DFT results

SevenNet-0 (machine-learned potential) run on ZrTiO4 in C2 finished: formation energy = -3.06 eV per atom; vs observed: ZrTiO4 (Pbcn): formation enthalpy = -2024.1 kJ/mol (298 K)
LDA run on BiSb5Se6 in P3m1 (remark: doubtful: it includes the strain energy of another functional's geometry) finished: formation energy = -0.26 eV per atom
rev-vdW-DF2 run on SnMgSeTe in P-6m2 finished: formation energy = -0.45 eV per atom
rev-vdW-DF2 run on ordered In0.5Ga0.5Te in P3m1 finished: formation energy = -0.29 eV per atom
rVV10 run on tungsten dioxide in R3m finished: formation energy = -2.02 eV per atom; vs observed: WO2 (P21/c): formation enthalpy = -570 kJ/mol (298 K)
PBEsol run on Zr3GeO8 in I-42m finished: formation energy = -3.11 eV per atom
PBE+U run on Fe3NO4F3 in R3 finished: formation energy = -1.51 eV per atom
PBEsol run on NiAgCu2 intermetallic in P-3m1 finished: formation energy = 0.13 eV per atom